Calculated properties

| Crystal | Symmetry | Case | Method | Remark | Result |
|---|---|---|---|---|---|
| free-standing puckered GeSe ML with S at one Se site | - | - | r2SCAN+rVV10 | the same atoms are lower as another defect; an unsure charge correction; such values missed their lab check | transition level ε(2−/0) measured from the VBM 2.12 eV; transition level ε(2−/0) measured down from the CBM -0.51 eV; position of the 0/-2 defect transition level relative to E<sub>vac</sub> -2.87 eV |
| ScAl7N8 | Cm | Cd on Al's site, an ordered alloy, on the 2a site with 4 N neighbours at a mean 1.91 Å | HSE06 | the host's gap may be too narrow; not checked against measurements | transition level ε(−/0) measured from the VBM 0.92 eV; transition level ε(−/0) measured down from the CBM 4.43 eV |
| MgO | Fm-3m | Sc on Mg's site next to a vacancy of Mg, in its lowest form at each charge | HSEsol | not checked against measurements | transition level ε(−/0) measured from the VBM 0.69 eV; rate of change with pressure of E<sub>T</sub> − E<sub>V</sub> for the (0/-1) level 5 meV/GPa; d[E<sub>C</sub> − ε(0/-1)]/dP 59 meV/GPa |
| HfO2 | Pca21 | F on O's site next to La on Hf's site, in its lowest form at each charge | HSE06 | not checked against measurements | transition level ε(2−/0) measured from the VBM 5.53 eV; rate of change with pressure of E<sub>T</sub> − E<sub>V</sub> for the (0/-2) level 8 meV/GPa; d[E<sub>C</sub> − ε(0/-2)]/dP 1 meV/GPa |
| cubic Zn<sub>4</sub>SeS<sub>3</sub> | P-43m | Si interstitial defect (Si<sub>i</sub>), chemically ordered alloy | r2SCAN with HSE06 band edges | a lower state may be missing; a charge may not be stable; the host's gap may be too narrow | transition level ε(+/2+) measured from the VBM 1.38 eV; transition level ε(+/2+) measured down from the CBM 1.65 eV; transition level ε(0/+) measured from the VBM 1.50 eV; transition level ε(0/+) measured down from the CBM 1.53 eV; transition level ε(−/0) measured from the VBM 2.72 eV; transition level ε(−/0) measured down from the CBM 0.32 eV |
| monoclinic ZrO<sub>2</sub> | - | Zr self-interstitial (Zr<sub>i</sub>), spin state with total moment 0 μB for defect charge +2 and 1 μB for defect charge +1 | HISS | this method missed its lab check | transition level ε(+/2+) measured from the VBM 4.68 eV; transition level ε(+/2+) measured down from the CBM 1.46 eV |
| cubic GaAl<sub>3</sub>P<sub>4</sub> | P-43m | Pd substitutional on Ga (PdGa), chemically ordered alloy | r2SCAN with HSE06 band edges | less sure for a partly filled d or f shell | transition level ε(0/+) measured from the VBM 0.50 eV; transition level ε(0/+) measured down from the CBM 1.81 eV; transition level ε(−/0) measured from the VBM 1.15 eV; transition level ε(−/0) measured down from the CBM 1.16 eV; transition level ε(2−/−) measured from the VBM 1.92 eV; transition level ε(2−/−) measured down from the CBM 0.39 eV |
| cubic InAl<sub>3</sub>As<sub>4</sub> | P-43m | K substitutional on In (KIn), chemically ordered alloy | DD-RSH-CAM | - | transition level ε(0/+) measured from the VBM 0.51 eV; transition level ε(0/+) measured down from the CBM 1.74 eV; transition level ε(−/0) measured from the VBM 0.90 eV; transition level ε(−/0) measured down from the CBM 1.36 eV; transition level ε(2−/−) measured from the VBM 1.24 eV; transition level ε(2−/−) measured down from the CBM 1.01 eV |
| rhodium interstitial in amorphous AlN | - | average of the lowest-energy sites of the cells | r2SCAN+rVV10 on r2SCAN geometries | not checked against measurements; a learned potential made the glass | transition level ε(0/+) measured from the VBM 1.02 eV; transition level ε(−/0) measured from the VBM 1.28 eV |
| GaN | - | Li–Li complex (Li<sub>i</sub>–Li<sub>Ga</sub>), energetically preferred configuration in each charge state | DD-r2SCAN | not checked against measurements | transition level ε(−/0) measured from the VBM 0.86 eV; rate of change with pressure of E<sub>T</sub> − E<sub>V</sub> for the (0/-1) level -12 meV/GPa; d[E<sub>C</sub> − ε(0/-1)]/dP 49 meV/GPa |
| vanadium on Mo's site beside O on Te's site in free-standing monolayer 2H-MoTe2 | - | - | r2SCAN+rVV10 | such values missed their lab check | transition level ε(−/0) measured from the VBM 0.52 eV; transition level ε(−/0) measured down from the CBM 0.65 eV; position of the 0/-1 defect transition level relative to E<sub>vac</sub> -4.56 eV; transition level ε(2−/−) measured from the VBM 1.78 eV; transition level ε(2−/−) measured down from the CBM -0.61 eV; position of the -1/-2 defect transition level relative to E<sub>vac</sub> -3.29 eV |
| YAG (Y3Al5O12) | Ia-3d | Sr on Y's site | r2SCAN with HSE06 band edges + a polaron self-interaction correction | the host's gap may be too narrow; the carriers probably lie mostly on the host's atoms; this method missed its lab check | transition level ε(−/0) measured from the VBM 1.40 eV; transition level ε(−/0) measured down from the CBM 4.86 eV |
| Au_ad on free-standing ML 2H-WSe<sub>2</sub> at 4% tensile biaxial strain | - | - | dielectric-dependent range-separated hybrid r2SCAN | a charge is only barely stable; such values missed their lab check | transition level ε(−/0) measured from the VBM 1.89 eV; transition level ε(−/0) measured down from the CBM 0.07 eV; position of the 0/-1 defect transition level relative to E<sub>vac</sub> -3.96 eV |
| Sc_S point defect in suspended monolayer 2H-MoS<sub>2</sub> | - | - | HSE06 | such values missed their lab check | transition level ε(0/+) measured from the VBM 0.52 eV; transition level ε(0/+) measured down from the CBM 1.70 eV; position of the +1/0 defect transition level relative to E<sub>vac</sub> -5.86 eV; transition level ε(−/0) measured from the VBM 1.66 eV; transition level ε(−/0) measured down from the CBM 0.56 eV; position of the 0/-1 defect transition level relative to E<sub>vac</sub> -4.71 eV |
| wurtzite AlN | P63mc | Na on Al's site, net spin 3 μB at charge +1 and 2 μB at charge 0 | DD-r2SCAN | the spin is unsure | transition level ε(0/+) measured from the VBM 1.42 eV; transition level ε(0/+) measured down from the CBM 5.23 eV |
| c-BN | - | Si–Si complex (SiB–SiB), energetically preferred configuration in each charge state | r2SCAN | the pair may not be bound; not checked against measurements | transition level ε(+/2+) measured from the VBM 3.38 eV; rate of change with pressure of E<sub>T</sub> − E<sub>V</sub> for the (+2/+1) level -1 meV/GPa; d[E<sub>C</sub> − ε(+2/+1)]/dP 5 meV/GPa |